Formula & Space group & Functional & Remark & Net magnetic moment [μB per atom] \\
\hline
K$_4$Au$_6$S$_5$ & P-62c & r2SCAN+rVV10 & - & 0.00 \\
langasite-type SNGS & - & HSE06 & - & 0.00 \\
SbSiTe3 & R-3 & PBEsol & - & 0.00 \\
In$_2$SnTe & I-42d & r2SCAN+rVV10 & - & 0.00 \\
Ta3O8 & Pmc21 & HSE06 & the magnetic order is undecided & 0.00 \\
BaTe$_3$ (barium tritelluride) & P-42$_1$m & r2SCANh & - & 0.00 \\
GaSiO3 & P-31m & r2SCAN0 & - & 0.00 \\
KNbWO$_6$ & Ima2 & r2SCAN & - & 0.00 \\
K2NiF4-type potassium tetrafluorocobaltate(II) & - & r2SCAN & - & 0.00 \\
Pt$_2$Sn & I4/mmm & r2SCAN & - & 0.00 \\
CoRu$_3$ & P-6m2 & r2SCAN & - & 0.41 \\
FeSi-type PdGa & - & revTPSS & - & 0.00 \\
MgCd$_4$Te$_5$ & I-4m2 & r2SCAN+rVV10 & - & 0.00 \\
GdInO$_3$ (gadolinium indate) & P6$_3$cm & r2SCAN & the magnetic order is undecided & 0.47 \\
TlDy$_3$Te$_2$ & C2/m & r2SCAN & 4f moments left out & 0.00 \\
HfMn$_6$GaSn$_5$ & P-6m2 & r2SCAN & - & 0.00 \\